DFT (r2SCAN) run on HfAuIn (F-43m) finished: hole effective mass (harmonic mean over directions) = 0.512 m_e, Hill-averaged shear modulus GH = 60.02 GPa, VRH-averaged elastic modulus E = 155.5 GPa, elastic stiffness constant C11 = 187.9 GPa, elastic stiffness constant C12 = 96.01 GPa, elastic stiffness constant C44 = 71.75 GPa
DFT (r2SCAN) run on Ti2Sb (P63/mmc) finished: calculated density = 6.632 g/cc, average nearest-neighbor distance = 2.757 Å, cell length a = 4.757 Å, c-axis length = 5.558 Å, mean interatomic distance between antimony and its 11 nearest neighbouring atoms = 2.933 Å
DFT-PBEsol run on AuIn2Sn2Sb (P2/m), superlattice, 1/1 stacking finished: DOS within ~0.4 eV of EF = 0.411 states/eV per atom
mBEEF run on Ni3Sn (Pmmn) (remark: doubtful: it includes the strain energy of another functional's geometry) finished: heat of formation = -0.19 eV atom⁻¹; vs lab value: Ni3Sn (LT, P63/mmc): formation enthalpy = -93.8 kJ/mol, or -0.243 eV/atom (298 K)
PET-MAD-S 1.6 (machine-learned potential) run on CaHgGe (P63/mmc) finished: elastic stiffness constant C44 = 25.12 GPa, highest Γ-point phonon frequency of the simulation cell = 192.5 1/cm, ν (Hill average) = 0.258, aggregate compressional wave velocity VP = 3.558 km/s, aggregate shear-wave velocity VS = 2.031 km/s, Debye temperature ΘD from the average sound velocity = 231.7 K
rSCAN run on ordered ReSTe0.5Se0.5 (P-4m2), superlattice, 2/2 stacking (remark: doubtful: it includes the strain energy of another functional's geometry) finished: heat of formation = -0.50 eV atom⁻¹
DFT (r2SCAN) run on ScCoBC (Pmm2), superlattice, 1/1 stacking finished: Debye temperature ΘD from the average sound velocity = 555.2 K
PET-OMAD-S+D3(BJ) (machine-learned potential) run on ordered AgAl0.5Ga0.5S2 (P2221), superlattice, 2/2 stacking finished: Hill-averaged shear modulus GH = 16.02 GPa, VRH-averaged elastic modulus E = 44.91 GPa, ν (Hill average) = 0.402, aggregate compressional wave velocity VP = 4.636 km/s, aggregate shear-wave velocity VS = 1.880 km/s, Debye temperature ΘD from the average sound velocity = 232.8 K
r2SCAN+rVV10 run on SrH2S2, isolated sheet, parallel bilayer, H-on-S stacking finished: CBM depth below vacuum = 1.29 eV
DFT-PBEsol run on ordered KTa0.5Nb0.5O3 (R3m), superlattice, 1/1 stacking (remark: doubtful) finished: hole effective mass (harmonic mean over directions) = 1.460 m_e
DFT-PBEsol run on YHf2N3 (P-3m1) finished: volume = 12.1 A^3/atom
DFT (r2SCAN) run on MgZnPN3 (Cm), 2 + 2 superlattice finished: hole effective mass (harmonic mean over directions) = 1.851 m_e
DFT (r2SCAN) run on SnPbBiSbO4Cl2 (Cm), 2 + 2 superlattice (remark: doubtful) finished: hole effective mass (harmonic mean over directions) = 1.399 m_e
MS-PBEl run on TiAl2 (Cmmm) finished: theoretical bandgap = 0.00 eV
DFT (LDA) run on VSb (P6/mmm) finished: DOS within ~0.4 eV of EF = 0.888 states/eV per atom
MACE-MPA-0 (machine-learned potential) run on B2AsP (P-4m2), superlattice, 1/1 stacking finished: volume = 12.7 A^3/atom
PET-OMat-S (machine-learned potential) run on Fe2Ga (P-3m1) finished: volume = 12.5 A^3/atom
DFT-PBEsol run on ordered Ta1.5Nb1.5Te (R32), superlattice, 1/1 stacking finished: volume = 17.9 A^3/atom
MS-B86bl run on TaNbWAl (P4mm), 3 + 3 superlattice finished: DOS within ~0.4 eV of EF = 0.648 states/eV per atom
MS2 run on CaAg2 (P6/mmm) finished: DOS within ~0.4 eV of EF = 0.390 states/eV per atom
DFT-PBEsol run on Heusler TaNi2Al finished: ν (Hill average) = 0.369, aggregate compressional wave velocity VP = 5.280 km/s, aggregate shear-wave velocity VS = 2.404 km/s, Debye temperature ΘD from the average sound velocity = 343.4 K; vs lab value: Debye temperature = 299 K (Heusler)
DFT (LDA) run on Ti2Pt2CuPdAu2 (P-4m2), superlattice, 2/2 stacking (remark: doubtful: it includes the strain energy of another functional's geometry) finished: heat of formation = -0.56 eV atom⁻¹
revTPSS run on A15 V3Pd (Pm-3n) (remark: doubtful: it includes the strain energy of another functional's geometry) finished: heat of formation = -0.13 eV atom⁻¹
DFT (r2SCAN) run on Sc2AuCd (P4/mmm) finished: calculated density = 8.079 g/cc, average nearest-neighbor distance = 2.960 Å, cell length a = 3.462 Å, c-axis length = 6.849 Å, mean interatomic distance between cadmium and its 14 nearest neighbouring atoms = 3.218 Å